Calculated properties

With DFT (PBEsol), we obtain for w-ZnO with 12.5% Y and 6.25% compensating vacancies on the cation sublattice (unstressed, one Zn₃₉Y₆O₄₈ SQS, uniform polarity inversion across the flat-layer hexagonal state) (remark: includes an atom's hop to another site) a ferroelectric polarization Ps along c, half of the total reversal 2P_s of 88.0 μC/cm².
With r2SCAN meta-GGA, we obtain for ZrO₂ in space group Pca2₁ (No. 29) (coherent (nucleation-free) switching with polar-spacer role reversal, (101) film, +1% biaxial strain) (remark: not checked against measurements) a ferroelectric polarization Ps along c, half of the total reversal 2P_s of 48.7 μC/cm².